Simulation summary

We ran r2SCAN+rVV10 on an N atom (bonded to 2 C and Hf) of intact adsorbed Hf(NEtMe)4 on bare CoSi2(111), ending in a Si-Co-Si trilayer (coverage 0.91 per nm²) and found that its min. N-C bond distance is 1.45 Å, its maximum N–C bond length is 1.46 Å, its bond length d(N-Hf) is 2.09 Å and its height above the topmost non-hydrogen atom of the adsorbate-free surface is 3.9 Å.

When an O vacancy in amorphous In-Ga-Zn oxide (In:Ga:Zn = 3:2:1) (174-atom sample no. 4, Fermi level at the conduction band minimum, against ½O2) is calculated with HSE06 (relaxed in HSE06) (remark: a learned potential made the glass; not checked against measurements; corrected for the glass's own relaxation; a lower path may be missing), the E_f + Em (lowest formation energy, long-range migration barrier), q = +2 is 3.36 eV.

When the gas-phase reaction GeMe3(NSi2H6) → GeMe3 + NSi2H6 (NSi2H6: disilylamido) is calculated with CCSD(T)//PBE0-D3(BJ) (remark: not checked against measurements), the bond dissociation enthalpy, ΔH_298 is 417.3 kJ mol⁻¹.

We ran transition-state theory on HSE06-D3(BJ)//r2SCAN+rVV10 on the reaction O-H* + GeH4 → O-GeH3* + H2 on amorphous Al2O3 with 7.2 OH per nm² (1.11 nm² cell, gas at 10 Pa) (remark: r2SCAN+rVV10 missed its lab check on sticking probabilities; a higher saddle may lie on the way; a lower path may exist; includes a surface proton's move; one patch of a glass that a learned potential made; other bonds change too; the slab has a lower form) and found that its Arrhenius parameter Ea for the rate constant from the adsorbed state at 250 °C is 1.61 eV and its base-10 logarithm of the unimolecular rate constant from the adsorbed state in s⁻¹ at 250 °C is -4.7.

When delta′-Ti2N (at the r2SCAN equilibrium geometry) is calculated with DFT (r2SCAN), the ρ₀λ product along a (constant mean free path approximation) is 15.6 ×10⁻¹⁶ Ω m², the product of bulk resistivity and electron mean free path for current along c, with constant mean free path is 24.6 ×10⁻¹⁶ Ω m² and the resistivity scaling figure of merit ρλ (constant-λ approximation, from orientation-averaged σ) is 17.8 ×10⁻¹⁶ Ω m².

When an isolated pair of neutral He and Cd atoms (lowest electronic state found, relative to the separate atoms) is calculated with scalar-relativistic Hartree-Fock (remark: not checked against measurements), the energy relative to the separated atoms at R = 0.3 Å is 848.7 eV, the energy relative to the separated atoms at R = 0.35 Å is 585.9 eV, the energy relative to the separated atoms at R = 0.4 Å is 412.7 eV, the energy relative to the separated atoms at R = 0.45 Å is 297.3 eV, the energy relative to the separated atoms at R = 0.5 Å is 219.2 eV and the energy relative to the separated atoms at R = 0.6 Å is 127.3 eV.

When the reaction 13/3 AlH3(N(CH3)3)(g) + TiBr4(g) → Al3Ti(s) + 4/3 AlBr3(g) + 13/3 N(CH3)3(g) + 13/2 H2(g) is calculated with rev-vdW-DF2 (remark: this method missed its lab check, putting depositions too far uphill), the ΔEel for the reaction is -0.63 eV, the Gibbs free energy change at 200 °C for gaseous reactants and products each at 1 bar is -4.74 eV, the Gibbs free energy change at 300 °C for gaseous reactants and products each at 1 bar is -5.53 eV and the Gibbs free energy change at 400 °C for gaseous reactants and products each at 1 bar is -6.34 eV.

We ran DFT (r2SCAN) on a Zn atom (bonded to 4 O; 3.48 Å from the defect) at an O vacancy holding two H (charge 0; as two H on metals; the missing O was bonded to 2 In and 1 Ga; nearest metals Ga at 1.9 Å, In at 2.0 Å, In at 2.5 Å, Zn at 3.1 Å and Ga at 3.4 Å) in a-InGaZnO4 (cooling rate 3 K/ps) (remark: not checked against measurements; a learned potential made the glass; with the core hole its sign may differ) and found that its Zn 1s BE shift (initial state only) vs. mean Zn BE of the defect-free film is -0.16 eV and its initial-state chemical shift of the Zn 1s XPS binding energy from the same atom's defect-free value is -0.41 eV.

When a missing O atom neighboring a missing Si atom (V(O)–V(Si)) in α-quartz SiO2 (#154) (charge +1, spin 1/2, about C1 symmetry, nucleus: O with 1 O at 1.32 Å and 1 Si at 1.90 Å, part of the defect and with the most spin) is calculated with DD-PBE0 on HSE06 geometries (remark: this charge is never the stable one), the ¹⁷O isotropic hyperfine coupling constant is -73.2 MHz, the electron–nuclear dipolar coupling constant T for ¹⁷O (A∥ = A_iso + 2T) is -93.5 MHz, the ¹⁷O quadrupolar coupling constant CQ is -13.8 MHz and the net unpaired spin inside the atomic Voronoi polyhedron is 0.516 electrons.

When an undercoordinated Ge atom (three bonds to Si, one dangling bond) near the boundary between SiO2 and the (001) surface of relaxed Si0.75Ge0.25 (0.5 Å into the Si0.75Ge0.25 from interface 2, total charge +1, reaction: Ge-H + H in a bond of the channel → bare Ge + H2) is calculated with DFT (r2SCAN) (remark: one path at one site in one model; the same calculation in HSE06 missed its lab check), the activation energy of the reverse reaction is 0.83 eV.

We ran HSE06 on r2SCAN+rVV10 geometries on ZrO2 in the polar orthorhombic Pca2_1 phase ((001) thin film, -1% biaxial misfit strain, collective polarization reversal passing through the tetragonal structure) and found that its computed electronic band gap (at the transition state) is 5.88 eV.

When gaseous NiPr (name: isopropylnitrene) is calculated with ωB97M-V//ωB97X-D3(BJ), the N 2p character of the orbital vacated on vertical ionization is 74 %, the C 2p character of the orbital vacated on vertical ionization is 21 % and the r_rms (ionized orbital, vertical ionization) is 1.4 Å.

When the removal of one surface atom as AlBr3(g) on AlN(0001) with 75% of the surface Al atoms terminated by NH2 and 25% by NH3, after replacement of 9.0 NH2/nm² with Br (1.00 nm² supercell) is calculated with HSE06//r2SCAN+rVV10 (remark: not checked against measurements; a rebuilt layer, which a real surface needn't reach; an upper bound; the polar slab has an unscreened field), the removal energy of the most easily removed site found, with surface species providing any ligands is 0.31 eV.

We ran HSE06 on r2SCAN+rVV10 geometries on an anatase cell of 8 TiO2 units with gadolinium replacing 1 of the titanium atoms and 1 H in the interstices (space group P1, fully optimized lattice, most stable atomic arrangement found) (remark: not checked against measurements; 4f levels left out) and found that its computed electronic band gap is 3.89 eV.

When the reaction Mo(PhEt)2 → Mo(PhEt)* + PhEt* (Mo(PhEt)2 = bis(ethylbenzene)molybdenum) at a full inhibitor layer of ethanol (bound by EtOH → C2H5O* + ½ H2; 5.9 per nm²) on Mo(110) (clean surface) (surface cell area 1.54 nm²) is calculated with rev-vdW-DF2//r2SCAN+rVV10 (remark: not checked against measurements; the inhibitors move aside, over an unknown barrier), the reaction energy from the separated reactants to the adsorbed products is 0.20 eV.

We ran ωB97M-V//PBE0-D3(BJ) on the gas-phase reaction TiI4 + H2S → TiI3(SH) + HI (remark: not checked against measurements; the barrier from the reactants' complex may be much higher) and found that its single-step enthalpy barrier at 298 K from separated reactants is 89.9 kJ mol⁻¹, its Gibbs free energy of activation at 298 K and 1 bar (one step, relative to separated reactants) is 129 kJ mol⁻¹, its Gibbs free energy of activation at 500 K and 1 bar (one step, relative to separated reactants) is 155 kJ mol⁻¹ and its Gibbs free energy of activation at 700 K and 1 bar (one step, relative to separated reactants) is 181 kJ mol⁻¹.

When the gas-phase ion-pair formation e⁻ + AlMe3(OMe2) → AlMe2(OMe2)⁺ + CH3⁻ + e⁻ is calculated with CCSD(T)//ωB97X-D3(BJ) (remark: not checked against measurements), the thermochemical threshold at 0 K is 8.31 eV.

We ran r2SCAN-D4//ωB97X-D3(BJ) on the gas-phase reaction MoO2F2 + N2H4 → MoO2(NH2NH)F + HF (remark: the same calculation in ωB97M-V missed its lab check on transition metals' reaction enthalpies) and found that its ΔrH(298 K) is 19.3 kJ mol⁻¹.

When an O atom (bonded to 1 Al at 1.70 Å and 1 Hf at 1.90 Å with an angle of 147°; 1.5 Å from the defect's centre; 0.4 Å into the amorphous Al2O3 from the interface) at an O vacancy (charge +2; 0.5 Å into the amorphous Al2O3 from the interface) in a stack of a-HfO2 on a-Al2O3 is calculated with r2SCAN ΔSCF on HSE06 geometries (remark: atoms' shifts narrowly missed their lab check; one small model of the interface; includes a wider rearrangement of the stack; the band offset between the layers probably has the wrong sign), the O 1s binding energy shift relative to the average inside the defect-free amorphous HfO2 is 0.52 eV.

We ran r2SCAN+rVV10 on the 180° domain wall on (010) in polar orthorhombic (Pca21) Hf0.875Ti0.125O2 (tetragonal pattern uninterrupted at the wall, in-register polar layers, 216-site random-alloy model, one configuration only) and found that its monodomain lattice parameter a is 5.212 Å, its lattice constant b (of a single domain) is 4.979 Å and its c-axis lattice parameter (single domain) is 5.015 Å.

When polar o-ZrO2 with 3.12% of the cations replaced by Sr and 1.56% of the O sites left vacant as compensation (ε_biax = +3%, (111) film, one Zr31SrO63 SQS, monodomain, axes: 1 long, 3 along P (P = 0 in fluorite)) is calculated with DFT (LDA) (remark: not checked against measurements), the elastic constant C44 is 62 GPa, the elastic constant C55 is 30 GPa and the elastic constant C66 is 66 GPa.

We ran B2GP-PLYP-D3(BJ)//ωB97X-D3(BJ) on H-atom loss on electron ionization of gaseous SnH2F2 (products: SnHF2⁺ + H + 2 e⁻) (remark: not checked against measurements) and found that its thermochemical threshold at 0 K is 11.96 eV.

When a 3-layer stack of WSi2N4 in AbBcBbA BcCaCcB CbBaBbC stacking (stacking sequence read from the bottom up, capital letters denote anions) is calculated with rev-vdW-DF2 (remark: not checked against measurements), the lattice parameter fixed to that of the isolated monolayer is 2.909 Å, the interlayer binding energy Eb per interface is 24.84 meV Å⁻², the potential step (top vacuum minus bottom vacuum) is 139.6 mV and the OOP 2D polarization (positive when pointing up) is 1.236 pC/m.

We ran ωB97M-V//ωB97X-D3(BJ) on the gas-phase dissociative ionization e⁻ + Hf(CH2SiMe3)Cl3 → HfCl3 + CH2SiMe3⁺ (rearranged) + 2 e⁻ (remark: not checked against measurements) and found that its thermochemical threshold at 0 K is 9.93 eV.